Computed values

formula & theory & remark & result \\
\hline
(11$\bar{2}$5) twin–matrix interface in WC-type WC & r²SCAN & not checked against measurements & grain-boundary energy, γ$_{GB}$ 3.924 J m⁻²; ΔV/A 0.22 Å \\
symmetric Σ13 (320) [001] tilt boundary in face-centered cubic rhodium & RPBE & the same calculation in r2SCAN missed its lab check & grain-boundary energy, γ$_{GB}$ 1.380 J m⁻² \\
Σ25 (430)[001] symmetric tilt grain boundary in diamond-cubic C & HSE06 & not checked against measurements & grain-boundary energy, γ$_{GB}$ 3.870 J m⁻² \\
Σ19 (331)[1$\bar{1}$0] symmetrical tilt grain boundary in body-centered cubic tungsten & RPBE & the same calculation in r2SCAN missed its lab check & grain-boundary energy, γ$_{GB}$ 2.492 J m⁻² \\
the Σ55 (756)[11-2] symmetric tilt grain boundary in fcc Cu & PBEsol & the same calculation in r2SCAN missed its lab check & grain-boundary energy, γ$_{GB}$ 0.767 J m⁻² \\
Σ75 (7-51)[11-2] symmetric tilt grain boundary in fcc Ir & PBEsol & the same calculation in r2SCAN missed its lab check & grain-boundary energy, γ$_{GB}$ 1.886 J m⁻² \\
the asymmetric 52.2° grain boundary (3 -4 0)/(2 -11 10) (Σ75) in CsCl-type IrAl & PBEsol & not checked against measurements & grain-boundary energy γ$_{GB}$ 1.54 J m⁻² \\
Σ7 (321)[-111] symmetric tilt grain boundary in rock-salt ZrN & RPBE & not checked against measurements & grain-boundary energy, γ$_{GB}$ 2.087 J m⁻² \\
fcc Ag Σ3 [1$\bar{1}$0] ATGB with (110)/(114) planes & r²SCAN & this method missed its lab check & grain-boundary energy γ$_{GB}$ 0.278 J m⁻²; ΔV/A 0.16 Å \\
Σ3 (441)/(225)[1$\bar{1}$0] ATGB in fcc Au & RPBE & the same calculation in r2SCAN missed its lab check; sensitive to the k-points & grain-boundary energy, γ$_{GB}$ 0.126 J m⁻² \\
Σ41 (540)[001] symmetric tilt grain boundary in diamond-cubic Si & HSE06 & not checked against measurements; may depend on the cell's size & grain-boundary energy, γ$_{GB}$ 0.624 J m⁻² \\
asymmetric 46.8° grain boundary (1 -12 8)/(14 -3 2) (Σ19) in fluorite CoSi2 & PBEsol & not checked against measurements; a lower structure may exist; may depend on the cell's size & grain-boundary energy γ$_{GB}$ 1.36 J m⁻² \\
the (21-31) twin boundary in WC-type MoP & RPBE & not checked against measurements & grain-boundary energy, γ$_{GB}$ 1.418 J m⁻² \\
asymmetric 21.8° grain boundary (1 -5 3)/(1 -17 5) (Σ21) in CsCl-type RuAl & r²SCAN & not checked against measurements; a lower structure may exist & grain-boundary energy γ$_{GB}$ 1.72 J m⁻² \\
the Σ11 (554)/(-1-18)[1-10] asymmetric tilt grain boundary in bcc Ta & RPBE & the same calculation in r2SCAN missed its lab check; may depend on the cell's size & grain-boundary energy, γ$_{GB}$ 1.385 J m⁻² \\
(02-21) twin boundary in corundum Al2O3 & HSE06 & not checked against measurements & grain-boundary energy, γ$_{GB}$ 1.702 J m⁻² \\
Σ55 (756)[11-2] symmetric tilt grain boundary in fcc Al & PBEsol & the same calculation in r2SCAN missed its lab check & grain-boundary energy, γ$_{GB}$ 0.466 J m⁻² \\
boundary between matrix and twin for (433) twinning in C11b-phase WSi$_2$ & PBEsol & not checked against measurements & grain-boundary energy, γ$_{GB}$ 1.805 J m⁻² \\
[1$\bar{2}$10](40$\bar{4}$3) symmetric tilt GB (tilt axis, then GB plane) in hcp Ru & r²SCAN & this method missed its lab check & grain-boundary energy γ$_{GB}$ 1.778 J m⁻²; ΔV/A 0.19 Å \\
(110) twin interface in beta-Ga$_2$O$_3$ & r²SCAN & not checked against measurements; a lower structure may exist & grain-boundary energy, γ$_{GB}$ 1.195 J m⁻²; ΔV/A 0.04 Å \\
Σ5 (210)[001] symmetric tilt grain boundary in bcc Mo & RPBE & the same calculation in r2SCAN missed its lab check & grain-boundary energy, γ$_{GB}$ 1.931 J m⁻² \\
(21$\bar{3}$4) twin in WC-type TaN & RPBE & not checked against measurements; a lower structure may exist & grain-boundary energy, γ$_{GB}$ 2.752 J m⁻² \\
the Σ59 (7-13)[11-2] symmetric tilt grain boundary in CsCl-type RhAl & PBEsol & not checked against measurements & grain-boundary energy, γ$_{GB}$ 1.668 J m⁻² \\
the Σ19 (116)[1-10] symmetric tilt grain boundary in bcc Nb & RPBE & the same calculation in r2SCAN missed its lab check & grain-boundary energy, γ$_{GB}$ 1.096 J m⁻² \\